Simulation summary

When an unsupported (101̄0) nanosheet of 6 cation layers taken from the wurtzite polymorph of GaN (P6_3mc) (1 Sc (on Ga) per 33 Å² 2×1 cell, clean faces, dopants in the first cation layer) is calculated with PBEsol on r²SCAN+rVV10 geometries (remark: the same calculation in r2SCAN+rVV10 missed its lab check), the energy of segregation from the centre of the film (negative if favourable) is -0.334 eV per Sc.

We ran one-shot HSE06 on r²SCAN+rVV10 orbitals and geometries on a free-standing (001) film of 6 cation layers cut from monoclinic (P21/c) Hf0.5Zr0.5O2 (Hf and Zr in alternate planes, 2×1 cell, bare, doped with 2 Sc for Hf and 1 O vacancy per 53 Å² cell, dopants in the outermost cation layer at the face with the lower vacuum level before doping) (remark: the same calculation in r2SCAN+rVV10 missed its lab check) and found that its energy of segregation from the centre of the film (negative if favourable) is -0.818 eV per Sc.

When a slab model of the orthorhombic Pca21 HfO₂ (100) surface (free-standing, 6 cation layers) (polar c direction, nothing adsorbed, each 51 Å² 1×2 cell with 1 O vacancy and 2 Sc in place of Hf, Sc in the second cation plane from the top) is calculated with one-shot HSE06 on r²SCAN+rVV10 orbitals and geometries (remark: the same calculation in r2SCAN+rVV10 missed its lab check; the doped film is only metastable with the dopants in the middle; includes a rearrangement of a face with the dopants in the middle), the energy of segregation from the centre of the film (negative if favourable) is -0.119 eV per Sc.